First-principles data

AlPrH6 (R-3m), valence-band holes
functional: DFT-HSE06
900 K Seebeck coefficient when doped to 1e+18 carriers per cubic centimeter: 766 μV/K
900 K Seebeck coefficient when doped to 1e+19 carriers per cubic centimeter: 568 μV/K
900 K Seebeck coefficient when doped to 1e+20 carriers per cubic centimeter: 372 μV/K
900 K Seebeck coefficient when doped to 1e+21 carriers per cubic centimeter: 192 μV/K

TiSmO3Cl (C2/m), valence-band holes
functional: r2SCAN+SOC
900 K Seebeck coefficient when doped to 1e+18 carriers per cubic centimeter: 865 μV/K
900 K Seebeck coefficient when doped to 1e+19 carriers per cubic centimeter: 666 μV/K
900 K Seebeck coefficient when doped to 1e+20 carriers per cubic centimeter: 468 μV/K
900 K Seebeck coefficient when doped to 1e+21 carriers per cubic centimeter: 269 μV/K

Zn2Cd2Te3Se (C2), electron carriers
functional: HSE06+SOC
900 K Seebeck coefficient when doped to 1e+18 carriers per cubic centimeter: -365 μV/K
900 K Seebeck coefficient when doped to 1e+19 carriers per cubic centimeter: -182 μV/K
900 K Seebeck coefficient when doped to 1e+20 carriers per cubic centimeter: -67 μV/K

tetragonal WO3 (P4/ncc), electron carriers
functional: HSE06+SOC
900 K Seebeck coefficient when doped to 1e+18 carriers per cubic centimeter: -614 μV/K
900 K Seebeck coefficient when doped to 1e+19 carriers per cubic centimeter: -416 μV/K
900 K Seebeck coefficient when doped to 1e+20 carriers per cubic centimeter: -218 μV/K
900 K Seebeck coefficient when doped to 1e+21 carriers per cubic centimeter: -49 μV/K

vacancy-ordered double perovskite PdCs2I6, electron carriers
functional: HSE06+SOC
900 K Seebeck coefficient when doped to 1e+18 carriers per cubic centimeter: -161 μV/K
900 K Seebeck coefficient when doped to 1e+19 carriers per cubic centimeter: -210 μV/K
900 K Seebeck coefficient when doped to 1e+20 carriers per cubic centimeter: -201 μV/K
900 K Seebeck coefficient when doped to 1e+21 carriers per cubic centimeter: -57 μV/K

rock-salt ZrC, valence-band holes
functional: HSE06+SOC
900 K Seebeck coefficient when doped to 1e+18 carriers per cubic centimeter: -19 μV/K
900 K Seebeck coefficient when doped to 1e+19 carriers per cubic centimeter: -19 μV/K
900 K Seebeck coefficient when doped to 1e+20 carriers per cubic centimeter: -18 μV/K
900 K Seebeck coefficient when doped to 1e+21 carriers per cubic centimeter: -5 μV/K

YGeF7 (P2_1), electron carriers
functional: r2SCAN+SOC
900 K Seebeck coefficient when doped to 1e+18 carriers per cubic centimeter: -611 μV/K
900 K Seebeck coefficient when doped to 1e+19 carriers per cubic centimeter: -413 μV/K
900 K Seebeck coefficient when doped to 1e+20 carriers per cubic centimeter: -222 μV/K
900 K Seebeck coefficient when doped to 1e+21 carriers per cubic centimeter: -65 μV/K

pyrochlore In2Ge2O7, electron carriers
functional: HSE06+SOC
900 K Seebeck coefficient when doped to 1e+18 carriers per cubic centimeter: -454 μV/K
900 K Seebeck coefficient when doped to 1e+19 carriers per cubic centimeter: -260 μV/K
900 K Seebeck coefficient when doped to 1e+20 carriers per cubic centimeter: -99 μV/K

CaZn2P2 (P-3m1), electrons
functional: HSE06+SOC
900 K Seebeck coefficient when doped to 1e+18 carriers per cubic centimeter: -665 μV/K
900 K Seebeck coefficient when doped to 1e+19 carriers per cubic centimeter: -467 μV/K
900 K Seebeck coefficient when doped to 1e+20 carriers per cubic centimeter: -273 μV/K
900 K Seebeck coefficient when doped to 1e+21 carriers per cubic centimeter: -108 μV/K

TaLu3O7 (P-1), electron carriers
functional: HSE06+SOC
900 K Seebeck coefficient when doped to 1e+18 carriers per cubic centimeter: -753 μV/K
900 K Seebeck coefficient when doped to 1e+19 carriers per cubic centimeter: -555 μV/K
900 K Seebeck coefficient when doped to 1e+20 carriers per cubic centimeter: -357 μV/K
900 K Seebeck coefficient when doped to 1e+21 carriers per cubic centimeter: -166 μV/K

Pt2RbSe3 (R-3m), valence-band holes
functional: r2SCAN+SOC
remark: The undoped crystal's own electrons and holes change the coefficient by 10 μV/K or more up to 10¹⁹ per cm³ at 900 K, and the second set's often at heavier doping and lower temperature too. Those values, of which some even have their sign reversed, hang on the gap, and on giving electrons and holes the same relaxation time. r2SCAN usually makes a gap too narrow. HSE06 gives these bands a gap of 1.53 eV
900 K Seebeck coefficient when doped to 1e+18 carriers per cubic centimeter: -71 μV/K
900 K Seebeck coefficient when doped to 1e+19 carriers per cubic centimeter: 533 μV/K
900 K Seebeck coefficient when doped to 1e+20 carriers per cubic centimeter: 364 μV/K
900 K Seebeck coefficient when doped to 1e+21 carriers per cubic centimeter: 174 μV/K

BeMgS2 (I-42d), electron carriers
functional: r2SCAN+SOC
900 K Seebeck coefficient when doped to 1e+18 carriers per cubic centimeter: -527 μV/K
900 K Seebeck coefficient when doped to 1e+19 carriers per cubic centimeter: -331 μV/K
900 K Seebeck coefficient when doped to 1e+20 carriers per cubic centimeter: -155 μV/K

AuCsSe3 (C2/c), valence-band holes
functional: r2SCAN+SOC
remark: The undoped crystal's own electrons and holes change the coefficient by 10 μV/K or more up to 10¹⁸ per cm³ at 900 K, and the second set's often at heavier doping and lower temperature too. Those values hang on the gap, and on giving electrons and holes the same relaxation time. r2SCAN usually makes a gap too narrow. HSE06 gives these bands a gap of 1.71 eV
900 K Seebeck coefficient when doped to 1e+18 carriers per cubic centimeter: 696 μV/K
900 K Seebeck coefficient when doped to 1e+19 carriers per cubic centimeter: 510 μV/K
900 K Seebeck coefficient when doped to 1e+20 carriers per cubic centimeter: 316 μV/K
900 K Seebeck coefficient when doped to 1e+21 carriers per cubic centimeter: 146 μV/K

MgBeTe2 (P-4m2), electrons
functional: r2SCAN+SOC
900 K Seebeck coefficient when doped to 1e+18 carriers per cubic centimeter: -679 μV/K
900 K Seebeck coefficient when doped to 1e+19 carriers per cubic centimeter: -481 μV/K
900 K Seebeck coefficient when doped to 1e+20 carriers per cubic centimeter: -287 μV/K
900 K Seebeck coefficient when doped to 1e+21 carriers per cubic centimeter: -125 μV/K

BaScS2F (P4/mmm), electrons
functional: HSE06+SOC
900 K Seebeck coefficient when doped to 1e+18 carriers per cubic centimeter: -571 μV/K
900 K Seebeck coefficient when doped to 1e+19 carriers per cubic centimeter: -374 μV/K
900 K Seebeck coefficient when doped to 1e+20 carriers per cubic centimeter: -190 μV/K
900 K Seebeck coefficient when doped to 1e+21 carriers per cubic centimeter: -63 μV/K

TiBaTeO6 (P312), electron carriers
functional: HSE06+SOC
900 K Seebeck coefficient when doped to 1e+18 carriers per cubic centimeter: -651 μV/K
900 K Seebeck coefficient when doped to 1e+19 carriers per cubic centimeter: -453 μV/K
900 K Seebeck coefficient when doped to 1e+20 carriers per cubic centimeter: -260 μV/K
900 K Seebeck coefficient when doped to 1e+21 carriers per cubic centimeter: -91 μV/K

NbTa2O7F (Cmmm), electron carriers
functional: r2SCAN+SOC
900 K Seebeck coefficient when doped to 1e+18 carriers per cubic centimeter: -650 μV/K
900 K Seebeck coefficient when doped to 1e+19 carriers per cubic centimeter: -452 μV/K
900 K Seebeck coefficient when doped to 1e+20 carriers per cubic centimeter: -261 μV/K
900 K Seebeck coefficient when doped to 1e+21 carriers per cubic centimeter: -92 μV/K

Mg(ClO3)2·2H2O (P21/c), holes
functional: HSE06+SOC
900 K Seebeck coefficient when doped to 1e+18 carriers per cubic centimeter: 835 μV/K
900 K Seebeck coefficient when doped to 1e+19 carriers per cubic centimeter: 636 μV/K
900 K Seebeck coefficient when doped to 1e+20 carriers per cubic centimeter: 438 μV/K
900 K Seebeck coefficient when doped to 1e+21 carriers per cubic centimeter: 242 μV/K

Sn3As4 (P-43m), holes
functional: r2SCAN+SOC
remark: The undoped crystal's own electrons and holes change the coefficient by 10 μV/K or more up to 10¹⁹ per cm³ at 900 K, and the second set's often at heavier doping and lower temperature too. Those values hang on the gap, and on giving electrons and holes the same relaxation time. r2SCAN usually makes a gap too narrow. HSE06 gives these bands a gap of 1.09 eV
900 K Seebeck coefficient when doped to 1e+18 carriers per cubic centimeter: 138 μV/K
900 K Seebeck coefficient when doped to 1e+19 carriers per cubic centimeter: 532 μV/K
900 K Seebeck coefficient when doped to 1e+20 carriers per cubic centimeter: 357 μV/K
900 K Seebeck coefficient when doped to 1e+21 carriers per cubic centimeter: 167 μV/K

DyAl3(BO3)4 (R32), electrons
functional: r2SCAN+SOC
900 K Seebeck coefficient when doped to 1e+18 carriers per cubic centimeter: -782 μV/K
900 K Seebeck coefficient when doped to 1e+19 carriers per cubic centimeter: -583 μV/K
900 K Seebeck coefficient when doped to 1e+20 carriers per cubic centimeter: -384 μV/K
900 K Seebeck coefficient when doped to 1e+21 carriers per cubic centimeter: -182 μV/K

In2Bi2Se5 (P-3m1), valence-band holes
functional: HSE06+SOC
900 K Seebeck coefficient when doped to 1e+18 carriers per cubic centimeter: 8 μV/K
900 K Seebeck coefficient when doped to 1e+19 carriers per cubic centimeter: 9 μV/K
900 K Seebeck coefficient when doped to 1e+20 carriers per cubic centimeter: 12 μV/K
900 K Seebeck coefficient when doped to 1e+21 carriers per cubic centimeter: 26 μV/K

SrGeO3 (Pm-3m), valence-band holes
functional: r2SCAN+SOC
remark: The undoped crystal's own electrons and holes change the coefficient by 10 μV/K or more up to 10¹⁹ per cm³ at 900 K, and the second set's often at heavier doping and lower temperature too. Those values hang on the gap, and on giving electrons and holes the same relaxation time. r2SCAN usually makes a gap too narrow. HSE06 gives these bands a gap of 2.01 eV
900 K Seebeck coefficient when doped to 1e+18 carriers per cubic centimeter: 276 μV/K
900 K Seebeck coefficient when doped to 1e+19 carriers per cubic centimeter: 626 μV/K
900 K Seebeck coefficient when doped to 1e+20 carriers per cubic centimeter: 438 μV/K
900 K Seebeck coefficient when doped to 1e+21 carriers per cubic centimeter: 243 μV/K

liberite (BeLi2SiO4), valence-band holes
functional: HSE06+SOC
900 K Seebeck coefficient when doped to 1e+18 carriers per cubic centimeter: 844 μV/K
900 K Seebeck coefficient when doped to 1e+19 carriers per cubic centimeter: 646 μV/K
900 K Seebeck coefficient when doped to 1e+20 carriers per cubic centimeter: 448 μV/K
900 K Seebeck coefficient when doped to 1e+21 carriers per cubic centimeter: 254 μV/K

MgKSb (P4/nmm), electron carriers
functional: r2SCAN+SOC
900 K Seebeck coefficient when doped to 1e+18 carriers per cubic centimeter: -569 μV/K
900 K Seebeck coefficient when doped to 1e+19 carriers per cubic centimeter: -375 μV/K
900 K Seebeck coefficient when doped to 1e+20 carriers per cubic centimeter: -210 μV/K
900 K Seebeck coefficient when doped to 1e+21 carriers per cubic centimeter: -123 μV/K